{"formula": "formation of Ni(TMEDA)Cl* and AlH(CH₃)₂Cl* from Ni(TMEDA)Cl₂* and AlH(CH₃)₂* over Al/Ni-terminated NiAl(110)", "case": "tmeda: tetramethylethylenediamine", "xc": "RPBE//rev-vdW-DF2", "remark": "this method puts whole depositions too far uphill", "reaction energy with each species adsorbed separately [eV]": -0.43}
{"formula": "surface reaction CH₃NC(CH₃)(O)NCH₃_ads → CH₃NC(CH₃)O_ads + CH₃N_ads over Ru(10-15)", "xc": "RPBE//rev-vdW-DF2", "remark": "not checked against measurements", "reaction energy with each species adsorbed separately [eV]": -2.40}
{"formula": "SiN:H (amorphous, H content 20 at.%, model Si₄₄N₆₂H₂₆)", "case": "reaction Si-N + H2 → Si-H + H-N of one molecule with one Si-N bond, for cleavage of one 1.88 Å bond selected for a low transition-state energy, where the attacked Si has 4 N neighbors and the departing N has 3 Si neighbors, with angles of 119° and 129° to the bond at that N", "xc": "r2SCAN on r2SCAN+rVV10 geometries", "remark": "the same calculation in r2SCAN+rVV10 missed its lab check on reaction energies; the glass is a bond-switching model; counted from a lower form of the glass", "product-state energy with the free molecule plus empty glass as the zero of energy (negative = more stable) [eV]": -0.56}
{"formula": "CH₃CH₂CH₃* → CH₃CH₂CH₂* + H* on Mo(111)", "xc": "optB88-vdW//rev-vdW-DF2", "remark": "not checked against measurements", "reaction energy with each species adsorbed separately [eV]": -0.29}
{"formula": "SiFI₂* → SiI₂* + F* on Ni/Si-terminated NiSi(111)", "xc": "rev-vdW-DF2", "remark": "not checked against measurements; the surface itself rearranges; a bond is so stretched that an adsorbate may be little more than its pieces", "reaction energy with each species adsorbed separately [eV]": -0.59}
{"formula": "amorphous SiO₂ with 4.1 OH/nm²", "case": "reaction [C11H19O2]* + Ru(tmm)(CO)3 → [C11H19O2]Ru(tmm)(CO)2* + CO (Ru(tmm)(CO)3 = tricarbonyl(trimethylenemethane)ruthenium) at a full inhibitor layer of 2,2,6,6-tetramethyl-3,5-heptanedione (enol) (bound by Hthd + OH* → C11H19O2* + H2O; 1.4 per nm²), lateral cell area: 1.45 nm²", "xc": "ωB97M-V//r2SCAN+rVV10", "remark": "not checked against measurements; one patch of a glass that a learned potential made; the reference layer relaxed to a lower form; the slab has a lower form", "energy change of reaction from isolated reactants to adsorbed products [eV]": 1.19, "energy of the separated products relative to the separated reactants [eV]": 1.20}
{"formula": "the reaction AlH(iPr-amd)* → AlH* + iPr-amd* on Cu(111)", "case": "iPr-amd: N,N'-diisopropylacetamidinate", "xc": "optB88-vdW//rev-vdW-DF2", "remark": "this method puts whole depositions too far uphill", "reaction energy with each species adsorbed separately [eV]": 1.49}
{"formula": "elementary step CNH* + * → CN* + H* on C54-TiSi₂(111) with Si termination", "xc": "rev-vdW-DF2", "remark": "not checked against measurements; the surface itself rearranges", "reaction energy with each species adsorbed separately [eV]": -0.01}
{"formula": "hydroxylated (0001) surface of α-Al₂O₃ with a bridging OH density of 15.3 nm⁻²", "case": "reaction O-H* + (O)2MoF4* → (O)3MoF3* + HF (later ligand exchange; following O-H* + MoF6 → O-MoF5* + HF and then O-H* + O-MoF5* → (O)2MoF4* + HF; the grafted Mo is bonded to two O and one OH of the surface), 1.37 nm² slab cell", "xc": "r2SCAN+rVV10", "remark": "not checked against measurements", "reaction energy to the separated products [eV]": 1.06, "reaction energy to separated products at the most favourable site found [eV]": 0.13, "reaction energy to the adsorbed products, before desorption [eV]": 0.35, "E_des of the gaseous product [eV]": 0.71}
{"formula": "bare TiN(100)", "case": "reaction [C5H7O2]* + TiCl4 → Cl* + [C5H7O2]TiCl3* at a full inhibitor layer of acetylacetone (enol) (bound by Hacac → C5H7O2* + ½ H2; 3.4 per nm²), 1.78 nm² cell", "xc": "optB88-vdW//r2SCAN+rVV10", "remark": "not checked against measurements; in the adsorbed product the ligand only bridges to the surface; other bonds change too", "energy change of reaction from isolated reactants to adsorbed products [eV]": -0.40}
{"formula": "decomposition AlFI* → AlF* + I* over Al-terminated γ-TiAl(110)", "xc": "RPBE//rev-vdW-DF2", "remark": "this method puts whole depositions too far uphill", "reaction energy with each species adsorbed separately [eV]": 0.25}
{"formula": "the reaction CH2CO* → CH2* + CO* on Ir(111)", "xc": "optB88-vdW//rev-vdW-DF2", "remark": "not checked against measurements", "reaction energy with each species adsorbed separately [eV]": -0.85}
{"formula": "the reaction H2O* + O* → 2 OH* on Rh(111)", "xc": "RPBE//rev-vdW-DF2", "remark": "not checked against measurements", "reaction energy with each species adsorbed separately [eV]": 0.53}
{"formula": "Si₀.₅Ge₀.₅(100)-2×1 capped with one F per dimer atom", "case": "etch step (*Ge)2(*GeF)SiF + H(g) → (*Ge)2SiHF + *GeF• (H• breaking the Si-Ge dimer bond, from the Si side), initial first coordination shell of one Si: F at 1.59 Å and Ge at 2.38, 2.39, 2.46 Å, in-plane cell area 1.22 nm²", "xc": "rev-vdW-DF2//r2SCAN+rVV10", "remark": "not checked against measurements; one random arrangement of the alloy", "energy change from the separated reactants to the product [eV]": -1.95}
{"formula": "2×1 reconstruction of the clean Si(001) surface", "case": "reaction Si2H6(g) → Si2H5* + H* (dissociative adsorption) at facing atoms of two dimer rows (bare Si and bare Si), 2.36 nm² slab cell", "xc": "r2SCAN+rVV10", "remark": "not checked against measurements; a state with two lone dangling bonds may have a lower, spin-polarized form", "energy change on going from the separated reactants to the product [eV]": -2.36}